First-principles data

Ta2CrIr (space group P4/mmm) by r2SCAN -> electronic density of states near the Fermi level (within about 0.2 eV) 0.656 states/eV per atom, average Fermi velocity 3.944 10⁵ m/s
Cu2S2SeSi (space group No. 44) by r2SCAN -> ΔEf -0.50 eV per atom
Ba2HfSe4 (space group I4/mmm) by r2SCAN -> atomic volume 31.3 Å³/atom
Ca2PbSrTe4 (space group No. 10) by PBEsol -> average high-frequency dielectric constant 8.471, zero-frequency electronic refractive index (directional average) 2.910
CsCl-type RuV by RPA@PBEsol (remark: doubtful: it includes the strain energy of another functional's geometry) -> ΔEf -0.29 eV per atom
Mo3NbPd8 (space group No. 12) by PBEsol -> atomic volume 14.7 Å³/atom
orthorhombic SiS2 (space group Ibam), +3% uniaxial strain along [100] by rVV10 (remark: doubtful: it relaxed to a cell whose proportions differ from the given one's by over 8%) -> strain-induced change in total energy 0.408 meV/atom, uniaxial stress σ (positive in tension) 0.179 GPa
Ti4CuZn (space group P4/mmm) by vdW-DF3-opt2 -> atomic volume 15.4 Å³/atom
ordered Sn0.25Si0.75 (space group No. 156), on the lattice of GeSi3 by PBEsol -> minimum optical phonon frequency ω_min at the Γ point (imaginary modes negative) 14.81 cm⁻¹
PbSeSn3Te3 (space group No. 38) by LAK (remark: doubtful: it includes the strain energy of another functional's geometry) -> ΔEf -0.26 eV per atom
NbRh5 (space group Cmmm), +2.4% biaxial strain in the (001) plane, other dimensions held by r2SCAN -> electronic density of states near the Fermi level (within about 0.2 eV) 0.827 states/eV per atom, strain-induced change in total energy 29.57 meV/atom, mean in-plane stress σ∥ (positive = tensile) 12.88 GPa
CaMg2La (space group Immm) by PBEsol -> atomic volume 30.1 Å³/atom
La2LuO6Sc (space group No. 187) by r2SCAN -> directional harmonic mean hole mass ⟨1/mh*⟩⁻¹ 1.684 m₀
AlFeLa2O6 (space group No. 87), +1.5% biaxial strain in the (001) plane by optB86b-vdW+SOC (remark: not the ground state) -> highest spin moment of any atom 3.947 Bohr magnetons, maximum on-site orbital magnetic moment (absolute value) 0.021 Bohr magnetons
ordered MgIn0.75Ga0.25 (space group No. 123) by r2SCAN+rVV10 -> electronic density of states near the Fermi level (within about 0.2 eV) 0.340 states/eV per atom
Rh4Bi4SeS3 (space group R3) by PBEsol -> electron effective mass m* 0.42 m₀
tetragonal strontium hafnate (space group No. 140), +0.75% biaxial strain in the (110) plane by HSE06+BSE -> binding energy E_bind of the lowest momentum-direct exciton 0.549 eV, n_BSE(589 nm) 2.135
ClH2HgN (space group No. 51), +0.5% uniaxial strain along [010] by SCAN+rVV10 -> strain-induced change in total energy 0.197 meV/atom, uniaxial stress σ (positive in tension) 0.128 GPa
AlBiCd2O6 (space group No. 146), on the lattice of Mg2AlBiO6 by r2SCAN -> minimum optical phonon frequency ω_min at the Γ point (imaginary modes negative) 76.15 cm⁻¹, average high-frequency dielectric constant 4.552, zero-frequency electronic refractive index (directional average) 2.134
LiZrPdAl (space group F-43m) by MS2 -> atomic volume 15.8 Å³/atom
BiHfTi2 (space group No. 123) by r2SCAN -> electronic density of states near the Fermi level (within about 0.2 eV) 1.020 states/eV per atom, average Fermi velocity 2.572 10⁵ m/s
B5P2AsBi2 (space group C2) by HSE06 -> calculated bandgap 1.49 eV
N3P3Rb2 (space group No. 69) by r2SCAN (remark: doubtful) -> directional harmonic mean hole mass ⟨1/mh*⟩⁻¹ 0.561 m₀
Ag2InSScSe3 (space group No. 1) by r2SCAN (remark: without LO-TO splitting) -> highest optical phonon frequency at Γ 342 cm⁻¹
aluminum arsenate (space group No. 65) by LDA -> ΔEf -2.24 eV per atom; vs expt.: AlAsO4 (P3121): formation enthalpy -1431.1 kJ/mol, or -2.4721 eV/atom (298.15 K)
Br2CdCl2K2 (space group No. 139), on the lattice of Rb2CdCl2Br2 by PBE0 -> calculated Eg^dir 4.865 eV
Rh2Ru4TaW (space group No. 12) by r2SCAN -> ΔEf -0.23 eV per atom
AsIn5P3Sb (space group No. 8), +0.75% biaxial strain in the (001) plane by GFN1-xTB (tight binding) -> strain-induced change in total energy 0.668 meV/atom, mean in-plane stress σ∥ (positive = tensile) 0.519 GPa
Al2LaScSi2 (space group No. 164) by r2SCAN -> theoretical density 3.988 g/cc, average nearest-neighbour interatomic distance 2.647 Å, length of lattice vector a 4.168 Å, lattice parameter c 8.136 Å, mean Sc-site bond distance (CN = 12) 3.017 Å
Ca2La4Mn2NO (space group No. 139) by PET-OMat-S (machine-learned potential) -> minimum optical phonon frequency ω_min at the Γ point (imaginary modes negative) 24.76 cm⁻¹
NiPtRhW (space group No. 119) by r2SCAN+rVV10 -> ΔEf -0.26 eV per atom
AlBiCdS (space group No. 160) by PET-OMAD-S (machine-learned potential) -> ΔEf -0.29 eV per atom